Formula	Case	Theory	Remark	Result
α-cristobalite SiO2(101) with 4.9 single silanols per nm²	reaction O-AlCl2* + H2 → O-AlHCl* + HCl (co-reactant's ligand exchange; following O-H* + AlCl3 → O-AlCl2* + HCl; the grafted Al is bonded to one O and one OH of the surface), 1.63 nm² cell	HSE06-D3(BJ)//r2SCAN+rVV10	-	slab ε_LUMO referenced to the vacuum level (after the step, any evolved gas removed) -1.58 eV
hydrogen-terminated germanium (111) with one Ge-H bond per top-layer atom	etch step (*Ge)3GeH + N2O(g) → (*Ge)2GeH-O-*Ge + N2(g) (N2O inserting O into the Ge-Ge back bond), supercell cross-section 1.25 nm²	r2SCAN+rVV10	its k-points omit Γ, so the gap may be too wide	position of the slab's lowest empty electronic level after the step and loss of any gaseous product (vacuum level set to zero) -3.30 eV